First-principles data

r2SCANh gives Ga<sub>5</sub>Al<sub>5</sub>Sb<sub>8</sub>As<sub>2</sub> [P2] a computed smallest direct band-gap energy E<sub>g</sub>,dir of 1.67 eV, a computed band gap with SOC of 1.37 eV, a volumetric mass density of 4.84 g/cm3 and an energy relative to the most stable decomposition products of 30 meV per atom.

GGA-PBEsol gives Os<sub>2</sub>TaGa [Fm-3m] a volumetric mass density of 17.77 g/cm3, an energy relative to the most stable decomposition products of -62 meV per atom and a DOS(E<sub>F</sub>) of 0.06 per eV per atom.

r2SCAN+U+rVV10 predicts that O3-CoLiO2 has a volumetric mass density of 5.15 g/cm3 and an energy relative to the most stable decomposition products of -59 meV per atom. As measured, it has a density of 5.05 g/cm³ (layered rhombohedral).

optB86b-vdW gives Pt<sub>4</sub>Zn<sub>3</sub>Ga [Pmmm] a formation energy of -0.56 eV/atom.

GGA-PBEsol predicts that Nb<sub>3</sub>CAs [Cmcm] has a computed E<sub>g</sub> of 0.00 eV.

r²SCAN gives Mg<sub>3</sub>AlHfTi<sub>3</sub>N<sub>8</sub> [R-3m] a resistivity scaling figure of merit ρ<sub>0</sub> × λ of 24.3 10⁻¹⁶ Ω m², a minimum ρλ over the transport axes of 24.1 10⁻¹⁶ Ω m², a ρλ figure of merit along the least favorable axis of 24.8 10⁻¹⁶ Ω m² and a current spin polarization P (majority minus minority) of 0.00 %.

r²SCAN gives K<sub>2</sub>Ge<sub>2</sub>TaNbO<sub>10</sub> [Pc] an incompressibility of 67 GPa.

r²SCAN predicts that VW<sub>6</sub>O<sub>12</sub> [R-3] has a shear modulus of 84 GPa and a Young's modulus E of 207 GPa.

r²SCAN predicts that CaNb2O4 [Pbcm] has a computed Kane parameter E<sub>p</sub> for the transition across the lowest direct bandgap of 1.46 eV.

r²SCAN gives the (21-30) surface of LaPt4Cu [P-6m2] a surface formation energy of 1.69 J m⁻².

r2SCAN+rVV10 predicts that In<sub>4</sub>As<sub>2</sub>Se<sub>9</sub> [P31m] has an incompressibility of 37 GPa.

r²SCAN predicts that Li<sub>5</sub>Mg<sub>2</sub>Nb<sub>5</sub>Ag<sub>6</sub>Sn<sub>2</sub> [P4/mmm] has a volumetric mass density of 6.77 g/cm3, a crystal binding energy relative to isolated atoms of 3.50 eV/atom and a DOS(E<sub>F</sub>) of 0.45 per eV per atom.

r²SCAN gives CdGaSbTe [R3m] a volume of 31.9 A^3/atom.

HSE gives CsScO<sub>2</sub> [Cmce] a computed smallest direct band-gap energy E<sub>g</sub>,dir of 4.95 eV and a computed band gap with SOC of 4.95 eV.

Boltzmann equation in r2SCAN+U predicts that MgNiO<sub>2</sub> [P4/nmm] has a proportion of κ<sub>lat</sub> due to intermode phonon tunnelling at 300 K (Boltzmann transport, r²SCAN+U) of 1.25 % and a mean phonon Γ/ω at 300 K (r2SCAN+U BTE) of 1.01 %.

r²SCAN gives Co<sub>7</sub>As [P-6m2] a volume of 11.1 A^3/atom.